CoF3 (cobalt(III) fluoride) in C2/c was studied in r2SCAN+U, where its magnetic moment equals 0.00 Bohr magnetons per atom.

Within r2SCAN shifted to the HSE06 gap, the lead gallium niobium oxide PbGaNbO5 in C2/c is found to have a refractive index in the long-wavelength limit of 2.22, a clamped-ion dielectric permittivity ε(∞) of 4.94, an index of refraction at 589 nm of 2.31, a long-wavelength birefringence of 0.072, a refractive-index anisotropy at 589 nm of 0.082 and a constringence of 19.

the sodium lithium indium bromide NaLiInBr3 in P21/m was studied in r2SCAN+rVV10, where its electron effective mass for density of states calculations equals 0.71 m₀, its N_c at room temperature equals 1.5e+19 cm⁻³, its energy distance from the lowest conduction band to the next equals 0.44 eV, its effective mass of a hole (m*_h) equals 2.7 m₀, its effective hole mass for density of states calculations equals 4.8 m₀ and its effective density of states in the valence band at room temperature equals 2.7e+20 cm⁻³.

the potassium barium technetium oxide KBa2TcO6 in P21/c was studied in DFT-r2SCAN, where its ΔH_f equals -2.28 eV atom⁻¹.

Y6MgRh2 in Immm was studied in DFT-r2SCAN, where its 450 nm reflectance equals 52 %, its 550 nm reflectance equals 56 %, its 633 nm reflectance equals 58 % and its 650 nm reflectance equals 56 %.

Li2NpHfO6 in P21/c was studied in DFT-r2SCAN, where its energy above hull (E_hull) equals 65 meV atom⁻¹, its cohesive energy per atom equals 6.11 eV atom⁻¹, its ρ equals 7.44 g/cm3 and its spin-orbit-corrected formation energy per atom equals -3.050 eV atom⁻¹.

Within r2SCAN + spin-orbit coupling, BiVO4 (BVO) in C2/c is found to have a VB spin splitting of 0.00 meV, a spin-splitting coefficient α_VB of 0.00 eV Å, a conduction-electron spin splitting of 0.00 meV and a spin-splitting parameter α of the conduction band of 0.00 eV Å.

the strontium tantalum nitride Sr2TaN3 in Cmcm was studied in DFT-r2SCAN, where its minimum tantalum–nitrogen bond distance d_min equals 1.88 Å and its minimum strontium–nitrogen bond distance d_min equals 2.56 Å.

Within DFT-r2SCAN, the 155Gd nuclear gamma resonance (NGR) spectrum of lanthanum gadolinium copper oxide La3GdCu2O8 in P4mm is found to have a Gd Mössbauer isomer shift with respect to a source in SmPd3 of 0.55 mm/s, a Gd Mössbauer quadrupole coupling constant e²qQ of 3.15 mm/s, a V_zz at the Gd nucleus of 7.16 ×10²¹ V/m² and an EFG asymmetry parameter η at the Gd site of 0.00.

Within r2SCAN+U+rVV10, the cesium copper mercury bromide Cs2CuHgBr6 in I4/mmm is found to have an average Cs Bader charge of 0.86 e, an average Cu Bader charge of 0.78 e, an average Hg Bader charge of 0.71 e and an average Br Bader charge of -0.54 e.

the nickel zinc germanide Ni2ZnGe2 in P-3m1 was studied in DFT-r2SCAN, where its shear modulus equals 57.4 GPa, its Young's modulus of elasticity equals 151 GPa, its Poisson's ratio σ equals 0.32, its ρ equals 7.95 g/cm3, its incompressibility K equals 135 GPa and its universal anisotropy equals 0.38.

the barium strontium tantalum oxide BaSrTa2O7 in Immm was studied in DFT-r2SCAN, where its shear modulus equals 75.9 GPa, its Young's modulus of elasticity equals 191 GPa, its Poisson's ratio σ equals 0.26, its ρ equals 7.31 g/cm3, its incompressibility K equals 122 GPa and its universal anisotropy equals 0.96.

C3H11MnNO8P2 in P-1 was studied in r2SCAN+U+rVV10, where its electron effective mass for density of states calculations equals 1.0 m₀, its N_c at room temperature equals 2.7e+19 cm⁻³, its splitting between the lowest CB and the next like-spin CB equals 0.44 eV, its effective hole mass for density of states calculations equals 14 m₀, its effective density of states in the valence band at room temperature equals 1.3e+21 cm⁻³ and its energy separation to the next valence band of the same spin equals 0.06 eV.

the vanadium molybdenum oxide V3MoO6 in R3 was studied in r2SCAN+U, where its in-plane electron effective mass m*_ab equals 4.4 m₀ and its effective electron mass in the c direction equals 6.4 m₀.

Within DFT-r2SCAN, MgAl2(PO4)3 in Cc is found to have an atomic volume of 21.0 A^3/atom.

Within r2SCAN+rVV10, CdH10C8O12 in P-1 is found to have a single-crystal elastic constant C11 of 69.8 GPa, a single-crystal elastic constant C12 of 42.7 GPa, a single-crystal elastic constant C13 of 20.9 GPa, a single-crystal elastic constant C22 of 64.3 GPa, a single-crystal elastic constant C23 of 27.8 GPa and a single-crystal elastic constant C33 of 47.3 GPa.